When NiAl (CsCl-type) Σ7(321)[-111] STGB with Ru substituted for Ni (solute coverage of 1.09 nm⁻²) is calculated with DFT (PBEsol) (remark: not checked against measurements), the segregation energy at the most favorable site relative to the corresponding bulk NiAl site, negative if segregating is -0.13 eV.